Calculated properties

- ScSn3 (Cmcm): GGA-PBEsol mass per unit volume 6.95 g/cm³, N(E_F) 0.38 per eV per atom
- antiperovskite La3SnN: r²SCAN mass per unit volume 6.83 g/cm³, decomposition energy ΔE_d (compound minus competing phases) -39 meV per atom, atomisation energy per atom 5.11 eV per atom, N(E_F) 0.63 per eV per atom
- LaCuGeTe2Se (Cmcm): r2SCAN+rVV10 lowest optical phonon frequency ω_opt(Γ) -14 cm^-1, maximum phonon frequency ω_max 186 cm^-1
- MgSiF6 (Fm-3m): HSE calculated E_g 10.02 eV
- Ni3PS4 (C2), wavelength: 633, thickness: 200: r²SCAN solar absorptance of a flat surface 56 %, T_vis (daylight, 200 nm thick film) 0.0 %, spectral width of the hyperbolic region 0.00 eV, polarization contrast in reflectance at 633 nm 3 points
- BaRhSi (P4/nmm): r²SCAN E_f -0.85 eV per atom
- NaIrS2 (R-3m): r2SCAN+rVV10 net magnetic moment μ 0.00 μ_B/atom
- Bi3TeI (R3m): vdW-DF-cx E_f -0.17 eV per atom